Compound & Symmetry & Functional & min. optical phonon freq. at Γ (imag. as negative) [cm^-1] \\
\hline
LiTiIrSn & F-43m & optPBE-vdW & 161.8 \\
PtPdFe3 & I4mm & EAM (force field) & 107.7 \\
Rb4CsI5 & Immm & PET-OMat-S+D3(BJ) (machine-learned potential) & 18.98 \\
NbNi3 & P21/m & MACE-MPA-0 (machine-learned potential) & 97.74 \\
ZnHgSSe & P3m1 & DFT-PBEsol & 34.85 \\
Ga4GeSe3 & P2/c & SevenNet-0 (machine-learned potential) & -58.26 \\
IrTeBr & P3m1 & vdW-DF & 102.4 \\
Ag2CuIn2 & I4/mmm & DFT-PBEsol & 44.48 \\
Co3AgCu3 & I4mm & EAM (force field) & 61.07 \\
Pd2Pt2Ni3 & Cmmm & MACE-MPA-0 (machine-learned potential) & -35.23 \\
NaBiSTe & R3m & SevenNet-0 (machine-learned potential) & 53.66 \\
Ta3WS6 & R3 & PET-OMAD-S (machine-learned potential) & 106.5 \\